Crystal, Space group, Case, Theory, Remark, Result, lab value
CuTaTi, P4/nmm, under 3 GPa, SevenNet-l3i5 (machine-learned potential), without LO-TO splitting, highest zone-center phonon 255 cm-1, -
Al4AsB2Sb5, P3m1, -, M06-HF, -, calculated smallest direct gap 4.757 eV, -
Bi2O3, Fdd2, -, optB88-vdW, -, calculated band gap 1.58 eV, Bi2O3 (α): band gap = 2.85 eV (indirect)
BaInZn2Ge, Imm2, -, r2SCAN, -, formation energy -0.40 eV/atom, -
Bi2Ge2STe4, R3m, -, HSE06, -, calculated band gap 0.92 eV, -
AlAuMg2Te4, I-42m, under 1.5 GPa, DD-RSH-CAM, -, calculated band gap 2.52 eV, -
STe5W3, Cm, -, rVV10, -, formation energy -0.11 eV/atom, -
Hg3Al3S3I2Br, P31m, -, SOGGA, -, volume 27.4 Å³/atom, -
FO4STl3, P-43m, -, r2SCAN, -, volume 19.2 Å³/atom, -
BaLaNaS3, Cmcm, -, EV93, -, calculated band gap 2.58 eV, -
strontium dioxide, Cmcm, -, evGW@r²SCAN, -, calculated band gap 6.36 eV, -
Mo2AlSb3, P-4m2, on the lattice of Nb2AlSb3, r2SCAN, -, "resistivity times mean free path, ρλ (along c) 34.77 10⁻¹⁶ Ω m²", -
Nb2Ni3Co, R-3m, -, HSE06, -, density of states within about 0.2 eV of the Fermi level 1.029 states/eV per atom; shear modulus (Hill average) 82.73 GPa; Young's modulus (Hill average) 222.1 GPa; elastic constant C11 344.5 GPa; elastic constant C12 208.1 GPa; elastic constant C13 156.6 GPa, -
Mo4Se3, R-3m, -, LDA, without LO-TO splitting, highest zone-center phonon 344 cm-1, -
CuGaY2, Fm-3m, -, PBEsol, -, "elastic constant C44 43.13 GPa; Drude plasma energy (mean over directions) 2.473 eV; resistivity times mean free path, ρλ (mean over directions) 20.75 10⁻¹⁶ Ω m²; Poisson's ratio (Hill average) 0.291; longitudinal speed of sound in a polycrystal 4.510 km/s; transverse speed of sound in a polycrystal 2.448 km/s", -
GeSbZr, P4/nmm, -, HISS, -, volume 20.7 Å³/atom, -